Computed values

With binary-encounter-Bethe (BEB) theory on Hartree-Fock orbitals with an ωB97M-V threshold, we obtain for gaseous GaMe(PH3) (name: methyl(phosphine)gallium) (remark: not checked against measurements) an electron-impact TICS at 50 eV of 11.5 Å², an electron-impact TICS at 70 eV of 11.7 Å², an electron-impact TICS at 100 eV of 11.0 Å², an electron-impact TICS at 200 eV of 8.41 Å², an electron-impact TICS at 500 eV of 4.94 Å² and an electron-impact TICS at 1000 eV of 3.04 Å².
Calculations on a Zn atom (bonded to 4 O at 1.92 to 2.03 Å) in amorphous In-Ga-Zn oxide (In:Ga:Zn = 3:1:1) (defect-free, quenched sample 1) with HSE06 on r2SCAN geometries (remark: such values missed their lab check; a learned potential made the glass) yield a ⁶⁷Zn quadrupolar coupling constant C_Q of 14.6 MHz.
Calculations on interstitial O in amorphous In-Zn oxide (In:Zn = 1:2) (charge -2, as an oxide ion, with O bonded to Zn at 1.91 Å, Zn at 1.94 Å, Zn at 1.95 Å) with r2SCAN meta-GGA (remark: a learned potential made the glass; in a larger cell the conduction band may take its electrons) yield a largest harmonic vibrational wavenumber with only the defect atoms free to move of 541 cm⁻¹ and a q_Bader of that O of -1.29 e.
With HSE06//r2SCAN+rVV10, we obtain for the reaction HBr(g) → HBr(surface, split or whole) on restructured bare (001) surface of monoclinic HfO₂ following uptake of 8.5 HBr per nm² (simulation cell with a 1.05 nm² cross-section parallel to the surface) (remark: not checked against measurements; a rebuilt layer, which a real surface needn't reach) a ΔEr averaged over coverage from 0 to this value of -1.12 eV and an average reaction energy from 5.7 per nm² to this coverage of -0.44 eV.
Calculations on antipolar orthorhombic (Pbca) HfO2 with Al on 12.5% of the cation sites and compensating vacancies on 3.12% of the O sites, with the dopants filling adjacent cation planes in turn, normal to the polar phase's c axis (unstrained Hf₂₈Al₄O₆₂ supercell) with r2SCAN+rVV10 yield a V/N_cation of 32.06 Å^3.
Calculations on beryllium- and germanium-codoped wurtzite AlN, with 25% and 25% of cation sites occupied, respectively (unstressed, disorder represented by a single Al₂₄Be₁₂Ge₁₂N₄₈ quasirandom cell) with DFT (PBEsol) yield a stiffened longitudinal acoustic velocity along c of 9.84 km s⁻¹.
With HSE06 (partly with r2SCAN force constants) + T-matrix and Boltzmann transport, we obtain for interstitial H in diamond-cubic Ge (Fd-3m) (charge -1, no free-carrier scattering) (remark: the same calculation in r2SCAN missed its lab check on dopants that give free carriers; from a small supercell, whose images affect the defect strongly) a threshold defect concentration (10% decrease in lattice thermal conductivity κ_lat, 300 K) of 2e+19 per cm³ and a threshold defect concentration (50% decrease in lattice thermal conductivity κ_lat, 300 K) of 3.9e+20 per cm³.
With rev-vdW-DF2, we obtain for the C₂H₄ adsorbate on (021)-oriented C49 TiSi₂ terminated by its Si plane (lattice constants a < c < b) a nearest surface Si distance from adsorbate C of 1.95 Å, a length of the longest C-H bond within the adsorbed species of 1.12 Å and a length of the C–C bond in the adsorbed state of 1.56 Å.
Calculations on a surface Si atom (bonded to 4 O, and to O of the adsorbate; 1.5 Å below the adsorbate-free surface's top heavy atom) beside intact adsorbed BuOH on dried amorphous SiO₂ substrate with exposed, strained silicon sites and 1.4 × 10¹⁴ free OH groups per cm² (at a coverage of 0.69/nm²) with r2SCAN on r2SCAN+rVV10 geometries (remark: one small patch, and a learned potential made the glass; the surface is metastable, as it has a lower form) yield a Si Bader charge (ground state) of 3.23 e and a q_Bader(Si) with the core hole (hole charge included) of 3.36 e.
With r2SCAN+rVV10, we obtain for the reaction N-H* + Hf(NMe2)4 → N-Hf(NMe2)3* + HNMe2 (Hf(NMe2)4 = tetrakis(dimethylamido)hafnium) at a full inhibitor layer of methanesulfonic acid (bound by MeSO3H + NH2* → CH3SO3* + NH3; 3.4 per nm²) on amorphous Si₃N₄ film surface with NH₂ and NH site densities of 4.3 and 4.3 nm⁻², respectively (cell footprint 1.16 nm²) (remark: not checked against measurements; its edge-sharing tetrahedra may be unusually reactive; one patch of a glass that a learned potential made; the slab has a lower form) a ΔE‡ relative to the separated reactants of 1.26 eV, an ETS − EIS, with the adsorbed state as initial state (IS) of 2.11 eV, a shift of the transition-state energy by the inhibitor, inhibited less uninhibited surface, each at its best site of 2.17 eV, an energy change of reaction from isolated reactants to adsorbed products of 1.24 eV and a reaction energy from the separated reactants to the separated products of -0.19 eV.
With ωB97M-V//ωB97X-D3(BJ), we obtain for gaseous SiCl2(OH) (name: dichloro(hydroxo)silicon) a positive-ion energy change on relaxing from the neutral's geometry of -1.39 eV and an anion relaxation energy (E_relaxed − E_neutral geometry) of -1.14 eV.
Calculations on D0c Pt₃Al (r2SCAN-relaxed structure) with PBEsol + Boltzmann transport with a constant mean free path (remark: the same calculation in r2SCAN missed its lab check; the lattice has imaginary phonons at 295 K in one or more functionals; the mean Hall coefficient's sign depends on the scattering that is assumed) yield an ordinary RH (B ∥ a, B → 0, 295 K) of -0.755 ×10⁻¹⁰ m³/C, a normal Hall coefficient at 295 K in a weak magnetic field parallel to c (negative for n-type conduction) of 0.664 ×10⁻¹⁰ m³/C and a 295 K ordinary Hall coeff. (low field, avg. over directions, − for electrons, + for holes) of -0.282 ×10⁻¹⁰ m³/C.
Calculations on the gas-phase dissociation TeH(NHMe) → TeH + NHMe with r2SCAN-D4//ωB97X-D3(BJ) (remark: not checked against measurements) yield a BDE(0 K) of 1.69 eV.
With HSE06 ΔSCF on r2SCAN+rVV10 geometries, we obtain for a surface Al atom (bonded to 2 O and F, and to Cl of the adsorbate; 1.6 Å below the adsorbate-free surface's top heavy atom) beside reacted BCl3 (split into BCl2 (on O) and Cl (on Al)) on F-terminated amorphous Al₂O₃ (7.2 F nm⁻²) (at a coverage of 0.90/nm²) (remark: its lab check passed, but had no case like this; one small patch, and a learned potential made the glass; the surface is metastable, as it has a lower form; other products may be lower) an Al 2p3/2 relative binding energy (substrate line set to zero) of 0.17 eV.
With r2SCAN+rVV10, we obtain for one Sn atom on free-standing monolayer 1T-HfS2 with one S vacancy in the upper face (where it lands from above) (remark: the spin state depends on the k-mesh) a Sn magnetic moment (Hirshfeld) of 0.01 μB and a net magnetic moment (spin) of 2 μB.
With HSE06 ΔSCF on r2SCAN geometries, we obtain for an In atom (neighbours O at 2.02, 2.11 and 2.21 Å; H at 1.75 Å; nearest metal In at 3.19 Å; 1.75 Å from the defect) at an O vacancy holding one H (charge -1; as H on metal; the missing O was bonded to 3 In and 1 Ga; nearest metals In at 2.2 Å, In at 2.2 Å, Ga at 2.6 Å, In at 2.9 Å and In at 3.0 Å) in a-In–Ga–Zn–O with cation ratio In:Ga:Zn = 4:1:1 (remark: not checked against measurements; a learned potential made the glass; metals trap two of the electrons, and in HSE06 such forms are almost never as stable as charge +1; includes a lasting rearrangement of the glass; without the cell's charged background, about 0.2 eV higher per unit of positive charge) a ΔEB(In 3d) with respect to the pristine-film In average of 0.23 eV.
With PBEsol ΔSCF on r2SCAN+rVV10 geometries, we obtain for an O atom (in OH; bonded to H, and to Ti of the surface; donating an H bond to O) of reacted MeSO3H (split into CH3O2S (on Ti) and OH (on Ti)) on clean TiN(100) (at a coverage of 0.86/nm²) (remark: not checked against measurements; other products may be lower) a core-level O 1s binding-energy shift (relative to O bonded to H and S in gaseous MeSO3H, after adding the adsorbate-free surface's work function) of -6.54 eV.
With r2SCAN meta-GGA, we obtain for an extra O atom at an interstitial site in a stack of monoclinic HfO₂(010) between Mo(110) electrodes (in m-HfO₂, 9.8 Å from the electrode surface plane at interface 1, areal density 9.4×10¹³ cm⁻²) (remark: one site in one model; the defect moves or rebonds away from this site; a lone defect's would differ; only one void was searched; not checked against measurements) a defect formation energy at the electrode Fermi level, referenced to O₂ molecules of -2.19 eV.
Calculations on monoclinic P21/c Hf₀.₅Zr₀.₅O₂ with 3.12% Mg substitution on the cation sublattice and, on the O sublattice, 1.56% charge-compensating plus 3.12% uncompensated vacancies (unstressed, disorder represented by a single Zr₁₆Hf₁₅MgO₆₁ quasirandom cell) with HSE06 hybrid DFT (remark: not checked against measurements) yield a theoretical band gap (counting any defect levels) of 1.6 eV.
Calculations on a single molybdenum adatom on Cu(111) whose surface layer is a quarter W with r2SCAN+rVV10 (remark: this method missed its lab check on metal adatoms; the adatom is metastable, as it's lower once it enters or rearranges the surface; functionals disagree on its spin; the added element's arrangement is assumed) yield an E_ads (vs. isolated atom, negative = bound) of -3.915 eV.
Calculations on [Mg(H₂O)₆]²⁺ + NH₂OH ⇌ [Mg(NH₂OH)(H₂O)₅]²⁺ + H₂O in water (ligand, in any protonation state: hydroxylamine) with r2SCAN-D4/SMD//B3LYP-D4 with no outer waters (remark: the same calculation in ωB97M-V/SMD missed its lab check; the method's mean absolute error on like measurements is 8.8 log units) yield a log10 K_assoc at T = 25 °C of -0.7.
Calculations on a Zn atom (bonded to 4 O; 3.42 Å from the defect) at interstitial H (charge +1; as a hydroxyl; nearest metals Ga at 2.3 Å, Zn at 2.4 Å, Zn at 2.5 Å, Zn at 2.6 Å and In at 3.1 Å) in a-In–Ga–Zn–O with cation ratio In:Ga:Zn = 1:1:2 with HSE06 on r2SCAN geometries (remark: such values missed their lab check; a learned potential made the glass) yield a ⁶⁷Zn quadrupolar coupling constant C_Q of -26.3 MHz.
With harmonic transition-state theory on RPBE//rev-vdW-DF2, we obtain for the bond scission of adsorbed CH₃C(CH₃)C(CH₃)CH₃ that gives CH₃C(CH₂)C(CH₃)CH₃* and H* on ruthenium (10-11) (remark: the reactant is unbound in this method, so this means little) a base-10 logarithm of the forward reaction rate constant in s⁻¹ at 200 °C of 8.2, a base-10 logarithm of the forward reaction rate constant in s⁻¹ at 300 °C of 8.9 and a base-10 logarithm of the forward reaction rate constant in s⁻¹ at 400 °C of 9.4.
With DFT (PBEsol), we obtain for O-substituted wurtzite Al₀.₇₅Sc₀.₂₅N (anion-site fraction 6.25%) with compensating cation vacancies (cation-site fraction 2.08%) ((0001) monodomain film, in-plane biaxial strain +1%, a single quasi-random Al₃₅Sc₁₂N₄₅O₃ configuration) (remark: not checked against measurements) a piezoelectric modulus e33 of 2.43 C/m2, a piezoelectric modulus e31 of -0.64 C/m2, a piezoelectric modulus e15 of -0.21 C/m2 and a clamped-film piezoelectric coefficient e31,f of -2.05 C/m2.
Calculations on the reaction Sc-O + H2O → Sc-OH + H-O of one molecule with one Sc-O bond in vitreous Sc₂O₃ (one typical site with d(Sc–O) = 2.14 Å, CN(attacked Sc) = 6 O, CN(leaving O) = 4 Sc, ∠Sc–O–Sc = 97°, 98° and 118° to this bond) with transition-state theory on r2SCAN+rVV10 (remark: not checked against measurements; a learned potential made the glass; other bonds change too; may be several orders of magnitude too high; the search is unsure in glasses with a metal; rough, as the saddle's unstable mode wasn't resolved; the attacked bond doesn't fully break; no tunnelling or back reaction) yield a log10 of the first-order rate constant in s⁻¹ at 25 °C for a molecule adjacent to the bond of 10.7 and a log10 per-bond rate (s⁻¹, equilibrated with 1 bar of gas, 25 °C) of -22.5.
With DFT (PBEsol), we obtain for rutile TiO2 with 2 W for Ti and 1 Ti vacancy in 8 formula units (lowest arrangement found, stress-free, space group C2/m, the ideal rutile cell's axes a ≤ b, single domain at 0 K and fixed strain) (remark: the same calculation in r2SCAN+rVV10 missed its lab check; undoped rutile TiO2 comes out much too soft) a smallest principal static dielectric constant εs,min of 46.6, an intermediate principal value of the static permittivity tensor of 98.2 and a largest principal zero-frequency dielectric constant of 98.8.
Calculations on CrB-type CaSi (Cmcm) (r2SCAN structure, axes c < a < b) with LAK yield an average carrier speed at the Fermi level of 4.61 ×10⁵ m/s.
Calculations on W2 cluster adsorbed on monolayer MoTe₂ (lowest-energy isomer identified, without surface reaction) with HSE06+D3(BJ)//r2SCAN+rVV10 (remark: the same calculation in r2SCAN+rVV10 missed its lab check; rests on an intact structure that is metastable against reacting with the surface) yield a binding energy per atom relative to free atoms (positive = bound) of 3.01 eV.
Calculations on a Ga-for-Mo substitution in 3R-MoS₂ (R3m) with G0W0@r2SCAN + r2SCAN+rVV10 relaxation energies (remark: a charge may not be stable; an unsure finite-size correction; not converged with the cell's size; not checked against measurements) yield a (-3/-2) triple acceptor level above the valence band of 1.36 eV.
With DFT (PBEsol), we obtain for the band of the Si-Si stretch of SiH3 bonded to Si (mixed with the motion of the slab's own bonds; one mode per cell) at the reacting site after the step SiH4(g) → SiH3* + H* (at two bonded surface atoms (bare Si and bare Si)) on Si(110) slab with H atoms on the remaining surface sites (cell covering 1.3 square nanometres) (remark: not checked against measurements; the product may have lower forms; less sure, as it couples to atoms that were held) an infrared band strength per cell for out-of-plane polarisation of 0.2 km/mol.
Calculations on an In atom (bonded to 6 O at 2.13 to 2.24 Å) in a-In–Ga–Zn–O with cation ratio In:Ga:Zn = 2:2:1 (melt-quench model no. 5, without defects) with HSE06 on r2SCAN geometries (remark: such values missed their lab check, which had only other elements; a learned potential made the glass) yield a C_Q(¹¹⁵In) of 142 MHz.
Calculations on H on Sb's site in zinc-blende GaSb (F-43m) (charge -2, H relaxed off the site, like an interstitial beside a vacancy) with DFT (PBEsol) (remark: from a small supercell, whose images affect the defect strongly; the host's gap nearly or wholly closes in this functional; rough, as an atom is too loosely held to be harmonic) yield an on-site IFC of H (softest axis) of 0.7 eV/Å², an on-site force constant of H along the intermediate principal axis of 1.5 eV/Å² and an on-site force constant of H along the stiffest direction of 9.5 eV/Å².